Computed values

DFT (r2SCAN) gives GaPtLuLi (F-43m) a ρ of 11.02 g/cm³, an energy above the lowest-energy combination of other phases of 57 meV per atom, a cohesive energy per atom of 4.46 eV atom⁻¹ and a DOS(E_F) of 0.63 per eV per atom.
DFT (r2SCAN) gives GaMg2Y (Cmcm) a ρ of 3.79 g/cm³, an energy above the lowest-energy combination of other phases of 94 meV per atom, a cohesive energy per atom of 2.94 eV atom⁻¹ and a DOS(E_F) of 0.43 per eV per atom.
DFT (r2SCAN) predicts that CrV3O6 (Ia-3) has a ρ of 4.90 g/cm³, an energy above the lowest-energy combination of other phases of 21 meV per atom and a cohesive energy per atom of 6.03 eV atom⁻¹.
hybrid DFT (HSE06) predicts that UHfN2 (R-3m) has a ρ of 14.22 g/cm³.
r²SCAN+U+rVV10 predicts that TiMnCsBr6 (P3m1) has a ρ of 3.81 g/cm³ and an energy above the lowest-energy combination of other phases of 42 meV per atom.
DFT (r2SCAN) gives C16 NiZr2 (I4/mcm) a ρ of 7.29 g/cm³, an energy above the lowest-energy combination of other phases of -1 meV per atom, a cohesive energy per atom of 5.65 eV atom⁻¹ and a DOS(E_F) of 0.94 per eV per atom. In experiments on it, the density is 7.234 g/cm³ (single crystal, 293 K).
r²SCAN+rVV10 gives PtPoO4 (Cmmm) a ρ of 9.94 g/cm³, an energy above the lowest-energy combination of other phases of 109 meV per atom, a cohesive energy per atom of 4.13 eV atom⁻¹ and a DOS(E_F) of 0.07 per eV per atom.
r²SCAN+rVV10 gives BaPt3ZnAl4 (Cmcm) a ρ of 8.73 g/cm³, an energy above the lowest-energy combination of other phases of 12 meV per atom, a cohesive energy per atom of 5.03 eV atom⁻¹ and a DOS(E_F) of 0.38 per eV per atom.
DFT (r2SCAN) gives gamma-AlLiO2 a ρ of 2.63 g/cm³ and a cohesive energy per atom of 5.67 eV atom⁻¹. Measurements on it find a density of 2.55 g/cm³ (γ).
DFT (r2SCAN) gives Cu3Mn3As2P (P-62m) a ρ of 6.78 g/cm³, an energy above the lowest-energy combination of other phases of 51 meV per atom, a cohesive energy per atom of 3.66 eV atom⁻¹ and a DOS(E_F) of 0.15 per eV per atom.
r²SCAN+U predicts that PdFeRa2O6 (C2/m) has a ρ of 7.73 g/cm³ and an energy above the lowest-energy combination of other phases of 29 meV per atom.
DFT (r2SCAN) predicts that Pb2Fe3O8 (C2/m) has a ρ of 7.33 g/cm³, an energy above the lowest-energy combination of other phases of 84 meV per atom, a cohesive energy per atom of 4.59 eV atom⁻¹ and a DOS(E_F) of 0.20 per eV per atom.
DFT (r2SCAN) gives Zr2ScGe2 (P4/mbm) a ρ of 6.32 g/cm³, an energy above the lowest-energy combination of other phases of 40 meV per atom, a cohesive energy per atom of 5.50 eV atom⁻¹ and a DOS(E_F) of 0.54 per eV per atom.
DFT (r2SCAN) gives D03 Mg3Y a ρ of 2.76 g/cm³, an energy above the lowest-energy combination of other phases of -10 meV per atom and a DOS(E_F) of 0.45 per eV per atom.
DFT (r2SCAN) gives AgMg5 (P6322) a ρ of 3.07 g/cm³, an energy above the lowest-energy combination of other phases of 44 meV per atom, a cohesive energy per atom of 1.95 eV atom⁻¹ and a DOS(E_F) of 0.28 per eV per atom.
DFT-PBE gives InF (Fm-3m) a ρ of 5.10 g/cm³, an energy above the lowest-energy combination of other phases of 157 meV per atom and a cohesive energy per atom of 3.26 eV atom⁻¹.